First-principles data

crystal	symmetry	theory	E − E(P21/c) [meV per atom]
Sr2GeO4	P21/m, monoclinic	r2SCAN+D3(BJ)	75.55